Simulation summary

Within DFT-PBEsol, Li4CuNBrCl in Imm2, No. 44 (-1% biaxial strain in the (010) plane) (remark: doubtful) is found to have a mean high-frequency relative permittivity of 4.807 and an orientationally averaged refractive index in the long-wavelength limit of 2.193.
Within DFT-PBEsol, Ga4AlAs5 in I-4m2, No. 119 (remark: doubtful) is found to have a mean high-frequency relative permittivity of 12.95 and an orientationally averaged refractive index in the long-wavelength limit of 3.599.
Cs2Sb2OTe3 in P1, No. 1 was studied in DFT-PBEsol (remark: doubtful: differences from other cells or methods may come from unequal k-meshes, smearings or other settings), where its mean high-frequency relative permittivity equals 7.950.
BaZnPt2O6 in Amm2 was studied in DFT-PBEsol (remark: doubtful), where its mean high-frequency relative permittivity equals 8.376 and its orientationally averaged refractive index in the long-wavelength limit equals 2.894.
Be2Sn2PAs3 in C2, No. 5 was studied in DFT-PBEsol (remark: doubtful), where its mean high-frequency relative permittivity equals 12.97 and its orientationally averaged refractive index in the long-wavelength limit equals 3.602.
Within DFT-PBEsol, stannite Zn2CuInS4 in I-42m, No. 121 (remark: doubtful) is found to have a mean high-frequency relative permittivity of 7.757 and an orientationally averaged refractive index in the long-wavelength limit of 2.785.
Ba2GaO3Br in P4/nmm, No. 129 was studied in GAM, where its mean high-frequency relative permittivity equals 4.144, its orientationally averaged refractive index in the long-wavelength limit equals 2.036 and its refractive index difference ne − no equals -0.081.
Within r2SCAN+D3(BJ), Mg2AlIn3O8 in R-3m, No. 166 is found to have a mean high-frequency relative permittivity of 3.504, an orientationally averaged refractive index in the long-wavelength limit of 1.872 and a refractive index difference ne − no of -0.013.
CsCuSe in Cmcm, No. 63 was studied in PBEsol+U, where its mean high-frequency relative permittivity equals 3.990 and its orientationally averaged refractive index in the long-wavelength limit equals 1.997.
AgMg2GaTe4 in I-42m, No. 121 was studied in DFT-PBEsol (remark: doubtful), where its mean high-frequency relative permittivity equals 8.016, its average lattice thermal conductivity at room temperature equals 2.649 W m⁻¹ K⁻¹, its lattice thermal conductivity perpendicular to the c axis at room temperature equals 2.735 W m⁻¹ K⁻¹, its c-axis lattice thermal conductivity at room temperature equals 2.475 W m⁻¹ K⁻¹, its orientation-averaged phonon thermal conductivity at room temperature for isotopically pure material equals 2.679 W m⁻¹ K⁻¹ and its orientationally averaged refractive index in the long-wavelength limit equals 2.831.
Within AK13, Na2YBiTe3Se in Pm, No. 6 (+2% biaxial strain in the (010) plane) is found to have a mean high-frequency relative permittivity of 6.803 and an orientationally averaged refractive index in the long-wavelength limit of 2.608.
CsNaHgS2 in I-4m2 was studied in LDA+U (remark: doubtful), where its mean high-frequency relative permittivity equals 6.141 and its orientationally averaged refractive index in the long-wavelength limit equals 2.478.